DFT results

compound  system  method  remark  segregation energy relative to the same defect in bulk Al3Sc (negative = favourable) [eV]
diffusion of the Sc self-interstitial along the coincidence interface of Al3Sc(111) with two sheets of graphene  matched at 3:16 surface cells, rotated by 30°, graphene strained by 1.8% and 1.8%  rev-vdW-DF2  the same calculation in r2SCAN missed its lab check; an idealized interface; the defect's lowest form includes an antisite, and might come apart  -3.70